Crystal  System  Theory  Remark  Gibbs free energy at 25 °C of the upper point relative to the lower point (points taken from the ωB97M-V barrier) [kJ/mol]
aqueous reaction of water with the InP model cluster In(OH)2(H2O)-PH2 that breaks the In–P bond  neat H₂O, hydrolytic route, 3 added explicit H₂O  B3LYP-D4/C-PCM  this method missed its lab check; rough, as its top isn't a saddle; the metal has fewer neighbors than in many solids, so may react far more easily than its film; the metal may hold too few waters; ωB97M-V's barriers on metals are below measured ones  102.8
the aqueous cleavage of the Si-O bond of Si(OH)2F-OSiH3 (a cluster model of SiO2) by acid hydrolysis with H3O⁺  4 further explicit waters, etchant at 1 mol/L, associative path  B3LYP-D4/C-PCM  this method missed its lab check; probably too high, as the hydronium must stay beside the bond  73.6
rupture of the Si–N bond of SiF3-N(SiH3)2 (a model cluster for silicon nitride) by a water molecule with the aid of ethane-1,2-diamine in aqueous solution  3 added explicit waters, c(etchant) = 1 mol/L, along the associative path  B3LYP-D4/C-PCM  this method missed its lab check; ωB97M-V's Si-N barriers are far below those from measured etch rates  49.1
aqueous oxidation of the Si-Si bond of Si(OSiH3)(SiH3)(OH)-SiH3 (a cluster model of silicon with oxygen) by H2O2  reactants plus 3 explicit H2O, etchant conc. 1 M, multistep oxidative route  B3LYP-D4/C-PCM  this method missed its lab check  86.1
aqueous Ta-O scission with H2O2 as the etching species (no O-O cleavage, TaO(OH)2-OTaO(OH)2 cluster for Ta2O5)  3 additional explicit water molecules, 1 M etchant, pathway in which the metal first binds the incoming group  B3LYP-D4/C-PCM  this method missed its lab check; the metal has fewer neighbors than in many solids, so may react far more easily than its film; the metal may hold too few waters; ωB97M-V's barriers on metals are below measured ones; forms with a further bridge, which can be much lower, were left out  61.3
cleavage of the Al–O bond by NH3 in water for the Al(OH)2(H2O)-OAl(OH)2(H2O) cluster model of Al2O3  3 additional explicit water molecules, 1 M etchant, pathway in which the metal first binds the incoming group  B3LYP-D4/C-PCM  this method missed its lab check; the metal has fewer neighbors than in many solids, so may react far more easily than its film; the metal may hold too few waters; ωB97M-V's barriers on metals are below measured ones; forms with a further bridge, which can be much lower, were left out  58.3
the aqueous cleavage of the Si-O bond of Si(OH)2F-OSiH3 (a cluster model of SiO2) by HF  no further explicit waters, etchant at 1 mol/L, associative path  B3LYP-D4/C-PCM  this method missed its lab check  107.4
aqueous cleavage of the Ge-Si bond of GeH-Si at a corner of a ten-atom cage cut from silicon and capped with H, as on a (111) face, with Si elsewhere (a cluster model of SiGe) by HF  3 more waters included explicitly, 1 mol dm⁻³ etchant, proceeds directly with no adduct  B3LYP-D4/C-PCM  this method missed its lab check; ωB97M-V's barriers for Ge and SiGe are far above those from measured etch rates  198.2
aqueous cleavage of the In-O bond of In(OH)2(H2O)-OZn(OH)(H2O)2 (a cluster model of an oxide of In, Ga, Zn or Sn, such as IGZO or ITO) by HCl  extra explicit H2O: 3, etchant: 1 mol/L, preassociated, pathway: metal binds incoming ligand first  B3LYP-D4/C-PCM  this method missed its lab check; the metal has fewer neighbors than in many solids, so may react far more easily than its film; the metal may hold too few waters; ωB97M-V's barriers on metals are below measured ones; forms with a further bridge, which can be much lower, were left out  21.5
cleavage of the Si–Ge bond by HF in water for the Si(SiH3)2(OH)-GeH3 cluster model of SiGe  3 added explicit waters, c(etchant) = 1 mol/L, along the associative path  B3LYP-D4/C-PCM  this method missed its lab check; ωB97M-V's barriers for Ge and SiGe are far above those from measured etch rates  87.8
the aqueous cleavage of the Ge-O bond of Ge(OH)2F-OSiH3 (a cluster model of SiGe's oxide) by HF2⁻  3 further explicit waters, etchant at 1 mol/L, associative path  B3LYP-D4/C-PCM  this method missed its lab check  31.8
Ge–Ge bond cleavage in the SiGe cluster model GeH(SiH3)2-GeH3 by F⁻ in aqueous solution  3 more waters included explicitly, 1 mol dm⁻³ etchant, proceeds directly with no adduct  B3LYP-D4/C-PCM  this method missed its lab check; ωB97M-V's barriers for Ge and SiGe are far above those from measured etch rates  169.9
the aqueous oxidation of the Si-H bond of Si(GeH3)3-H (a cluster model of SiGe) by H2O2  3 further explicit waters, etchant at 1 mol/L, multistep oxidation  B3LYP-D4/C-PCM  this method missed its lab check  139.3
the aqueous oxidation of the Si-H bond of Si(SiH3)3-H (a cluster model of silicon) by H2SO5  3 further explicit waters, etchant at 1 mol/L, its parts already together, one-step oxidation  B3LYP-D4/C-PCM  this method missed its lab check; B3LYP-D4 and ωB97M-V disagree, so the saddle may be misplaced  99.7
the aqueous oxidation of the Si-Si bond of SiH2(OH)-Si(SiH3)2GeH3 (a cluster model of SiGe) by peracetic acid  3 further explicit waters, etchant at 1 mol/L, multistep oxidation  B3LYP-D4/C-PCM  this method missed its lab check  73.5
HF2⁻-mediated Sc–N bond scission in the ScN model cluster Sc(OH)2(H2O)-NHSc(OH)2(H2O) in water  3 additional explicit water molecules, 1 M etchant, pathway in which the metal first binds the incoming group  B3LYP-D4/C-PCM  this method missed its lab check; the metal has fewer neighbors than in many solids, so may react far more easily than its film; the metal may hold too few waters; ωB97M-V's barriers on metals are below measured ones; forms with a further bridge, which can be much lower, were left out  46.4
splitting of Ge(OH)3-OGe(OH)3 (model cluster for GeO2) at its Ge–O bond by the HF2⁻ anion together with the NH4⁺ cation in aqueous medium  microsolvated by 3 additional H2O, c(preassociated etchant) = 1 mol/L, associative path  B3LYP-D4/C-PCM  this method missed its lab check  11.2
cleavage of the In–O bond by HF in water for the InF2(H2O)-OIn(OH)2(H2O) cluster model of In2O3  3 additional explicit water molecules, 1 M etchant, pathway in which the metal first binds the incoming group  B3LYP-D4/C-PCM  this method missed its lab check; the metal has fewer neighbors than in many solids, so may react far more easily than its film; the metal may hold too few waters; ωB97M-V's barriers on metals are below measured ones; forms with a further bridge, which can be much lower, were left out  45.4
Si–N bond cleavage in Si(OH)3-NHSiH3 (a silicon nitride cluster model) by OH⁻ with N(CH3)4⁺ in aqueous solution  microsolvated by 3 additional H2O, c(preassociated etchant) = 1 mol/L, associative path  B3LYP-D4/C-PCM  this method missed its lab check; ωB97M-V's Si-N barriers are far below those from measured etch rates  82.2
aqueous cleavage of the Ge-H bond of GeH(GeH3)2-H (a cluster model of germanium) by HF with acetic acid  3 more waters included explicitly, 1 mol dm⁻³ etchant with its components already associated, proceeds directly with no adduct  B3LYP-D4/C-PCM  this method missed its lab check; ωB97M-V's barriers for Ge and SiGe are far above those from measured etch rates  134.8
the aqueous oxidation of the Ge-Ge bond of Ge(GeH3)(OH)2-GeH3 (a cluster model of germanium) by peracetic acid with HF  3 further explicit waters, etchant at 1 mol/L, its parts already together, multistep oxidation  B3LYP-D4/C-PCM  this method missed its lab check; B3LYP-D4 and ωB97M-V disagree, so the saddle may be misplaced; ωB97M-V's barriers for Ge and SiGe are far above those from measured etch rates  55.4
NH2O⁻-induced Si–O bond scission in Si(OSiH3)2(CH3)–OSiH3 (low-k OSG cluster model) in aqueous solution  3 added explicit waters, c(etchant) = 1 mol/L, along the associative path  B3LYP-D4/C-PCM  this method missed its lab check  56.4
reaction in water of the HF2⁻ anion with the silicon nitride model compound Si(NHSiH3)(OH)2-NHSiH3 to break the Si–N bond  3 added explicit waters, c(etchant) = 1 mol/L, along the associative path  B3LYP-D4/C-PCM  this method missed its lab check; ωB97M-V's Si-N barriers are far below those from measured etch rates  58.8
the aqueous cleavage of the Si-O bond of Si(OH)2F-OSi(OH)3 (a cluster model of SiO2) by two HF  3 further explicit waters, etchant at 1 mol/L, its parts already together, associative path  B3LYP-D4/C-PCM  this method missed its lab check  33.3
scission of the Si–N bond in a corner SiH-NH moiety of the Si4(NH)6 cage, a molecular model of silicon nitride with H substituents at the remaining corners, by aqueous HF2⁻  3 added explicit waters, c(etchant) = 1 mol/L, along the associative path  B3LYP-D4/C-PCM  this method missed its lab check; ωB97M-V's Si-N barriers are far below those from measured etch rates  24.8
aqueous reaction of water with the SiGe model cluster SiH(SiH3)2-GeH3 that breaks the Si–Ge bond  +3 explicit H2O, pure H2O, direct, no adduct  B3LYP-D4/C-PCM  this method missed its lab check; ωB97M-V's barriers for Ge and SiGe are far above those from measured etch rates  144.6
the aqueous cleavage of the Si-N bond of Si(NHSiH3)F2-NHSiH3 (a cluster model of silicon nitride) by HF  3 further explicit waters, etchant at 1 mol/L, associative path  B3LYP-D4/C-PCM  this method missed its lab check; ωB97M-V's Si-N barriers are far below those from measured etch rates  45.6
aqueous-phase scission of the Si-C linkage by F⁻ in the Si(OH)3-CH3 cluster representing a low-κ organosilicate dielectric  3 added explicit waters, c(etchant) = 1 mol/L, along the associative path  B3LYP-D4/C-PCM  this method missed its lab check  184.9
the aqueous cleavage of the Ge-Ge bond of GeF3-GeH3 (a cluster model of germanium) by F⁻  3 further explicit waters, etchant at 1 mol/L, associative path  B3LYP-D4/C-PCM  this method missed its lab check; ωB97M-V's barriers for Ge and SiGe are far above those from measured etch rates  167.7
H2F3⁻-mediated Si–O bond scission in the SiO2 model cluster Si(OSiH3)2F-OSiH3 in water  3 added explicit waters, c(etchant) = 1 mol/L, along the associative path  B3LYP-D4/C-PCM  this method missed its lab check  62.4
the aqueous cleavage of the Ge-N bond of Ge(OH)3-NH2 (a cluster model of the oxidised surface of a nitride of Ge) by HF with H3O⁺  3 further explicit waters, etchant at 1 mol/L, its parts already together, associative path  B3LYP-D4/C-PCM  this method missed its lab check  54.0
acidic Si–O hydrolysis (cluster: Si(OSiH3)F2-OSiH3, model for: SiO2, etchant: aq. H3O⁺)  3 added explicit waters, c(etchant) = 1 mol/L, along the associative path  B3LYP-D4/C-PCM  this method missed its lab check; probably too high, as the hydronium must stay beside the bond  82.2